{"formula": "hexagonal Sc3Ru3GaGe2", "sg": "P-62m", "xc": "r²SCAN", "formation energy from the elements [eV atom⁻¹]": -0.8}
{"formula": "monoclinic La2YHfN4", "sg": "P2/m", "xc": "r²SCAN", "formation energy from the elements [eV atom⁻¹]": -1.7}
{"formula": "tetragonal NiPtSi2", "sg": "P4mm", "xc": "r²SCAN", "formation energy from the elements [eV atom⁻¹]": -0.5}
{"formula": "tetragonal Sc4SnGe2", "sg": "I-42d", "xc": "r²SCAN", "formation energy from the elements [eV atom⁻¹]": -0.8}
{"formula": "monoclinic C26H38N6Ni", "sg": "C2/m", "xc": "r²SCAN+rVV10", "formation energy from the elements [eV atom⁻¹]": -0.1}
{"formula": "monoclinic K2Ag2F5", "sg": "C2/m", "xc": "r²SCAN", "formation energy from the elements [eV atom⁻¹]": -2.0}
{"formula": "rhombohedral La2Ir5Ga2", "sg": "R-3m", "xc": "r²SCAN", "formation energy from the elements [eV atom⁻¹]": -0.8}
{"formula": "orthorhombic WCrB", "sg": "Pmma", "xc": "r²SCAN", "formation energy from the elements [eV atom⁻¹]": -0.3}
{"formula": "trigonal KAgAl2Br8", "sg": "P-3", "xc": "r²SCAN+rVV10", "formation energy from the elements [eV atom⁻¹]": -1.3}
{"formula": "monoclinic Ca2ScVO6", "sg": "P21/c", "xc": "r²SCAN", "formation energy from the elements [eV atom⁻¹]": -3.2}
{"formula": "Ba3Pb2SbO9", "sg": "P-1", "xc": "r²SCAN", "formation energy from the elements [eV atom⁻¹]": -2.1}
{"formula": "monoclinic Cd2CoNpO6", "sg": "P21/c", "xc": "r²SCAN+U", "formation energy from the elements [eV atom⁻¹]": -2.1}
{"formula": "tetragonal Ca2Au5Al2", "sg": "P4/mmm", "xc": "r²SCAN", "formation energy from the elements [eV atom⁻¹]": -0.6}
{"formula": "triclinic C6H9N15O4", "sg": "P-1", "xc": "r²SCAN+rVV10", "formation energy from the elements [eV atom⁻¹]": 0.0}
{"formula": "rhombohedral CsNa2BiBr6", "sg": "R3", "xc": "r²SCAN+rVV10", "formation energy from the elements [eV atom⁻¹]": -1.5}
{"formula": "orthorhombic OsSbAs", "sg": "Pmn21", "xc": "r²SCAN", "formation energy from the elements [eV atom⁻¹]": -0.1}